DFT results

MnPtAuZn (P4mm) by r2SCAN+SOC => anisotropy constant K -1.88 MJ/m³, E_MCA -0.71 meV per magnetic atom
NbPd3 (#194) by DFT-r2SCAN => mean imaginary part of the interband dielectric function from 800 to 2500 nm 26